According to rev-vdW-DF2 on r2SCAN+rVV10 geometries, the reaction Si-C + HBr → Si-Br + H-C of one molecule with one Si-C bond in Si28B24N54C8H10 model of amorphous SiBCN with 8 at.% hydrogen (lowest found in a search over such bonds) (remark: the same calculation in r2SCAN+rVV10 missed its lab check on reaction energies; the glass is a bond-switching model; this glass's gap and easiest reactions may be those of defects; the attacked bond doesn't fully break) has an energy of the product minus that of the free molecule plus the empty glass of -2.63 eV.
According to r2SCAN+rVV10//rev-vdW-DF2, transfer of one Cl atom from adsorbed cyclo[CH(SiCl3)CHCHCHCH] to the surface, giving cyclo[CH(SiCl2)CHCHCHCH]*, on the silicon-terminated (111) facet of NiSi2 (remark: not checked against measurements) has a surface reaction energy ΔE, each adsorbate in its own cell of -0.81 eV.
At the r2SCAN+rVV10 level, the reaction [C6H6N]* + TiCl4 → Cl* + [C6H6N]TiCl3 at a full inhibitor layer of aniline (bound by aniline + OH* → C6H6N* + H2O; 2.7 per nm²) on amorphous TiO2 surface with an OH density of 4.1 nm⁻² (1.46 nm² cell) (remark: not checked against measurements; one patch of a glass that a learned potential made) shows a reaction energy from the separated reactants to the separated products of 0.13 eV.
At the rev-vdW-DF2 level, the reaction CHNH* → HCN* + H* on Mo/N-terminated β-Mo2N(001) (remark: not checked against measurements) shows a surface reaction energy ΔE, each adsorbate in its own cell of 0.02 eV.
At the optB88-vdW//r2SCAN+rVV10 level, the reaction Hf(NMe2)4 → Hf(NMe2)3* + NMe2* (Hf(NMe2)4 = tetrakis(dimethylamido)hafnium) at a full inhibitor layer of butylphosphonic acid (bound by BuPO3H2 → PC4H10O3* + H*; 3.8 per nm²) on clean C54-TiSi2(001) surface (1.57 nm² cell) (remark: not checked against measurements; other bonds change too; the slab has a lower form) shows an E(adsorbed products) − E(separated reactants) of -1.52 eV.
According to rev-vdW-DF2, the elementary step CHCHCHCHC(C)O* + * → CCHCHCHC(C)O* + H* on Ir(211) (remark: not checked against measurements) has a surface reaction energy ΔE, each adsorbate in its own cell of -0.15 eV.
According to rev-vdW-DF2, Al–amidinate cleavage on Al/Rh-terminated RhAl(110) (Al(N(CH3)2)2(Me-amd)* → Al(N(CH3)2)2* + Me-amd*) (Me-amd: N,N'-dimethylacetamidinate) (remark: this method puts whole depositions too far uphill) has a surface reaction energy ΔE, each adsorbate in its own cell of -0.10 eV.
According to ωB97M-V//r2SCAN+rVV10, the reaction Ge2H5* → GeH* + GeH4(g) (elimination from an adsorbed fragment; the group's GeH3 leaves with one of its own H atoms) at two bonded surface atoms (Ge-Ge2H5 and Ge-H) on H-terminated Si(110) except at the reaction site (1.25 nm² cell) (remark: not checked against measurements) has a reaction energy with products at infinite separation of 1.64 eV.